DFT results

HSE predicts that C on O's site near the interface of amorphous SiO2 on amorphous InGaZnO4 (1.7 Å into the amorphous InGaZnO4 from interface 1) (remark: one site in one model; one charge is only metastable; the glass itself may hold the carrier; this method missed its lab check) has an ε(0/-1) − E_VBM, a-InGaZnO₄ of 2.79 eV and an ε(-1/-2) − E_VBM, a-InGaZnO₄ of 3.15 eV.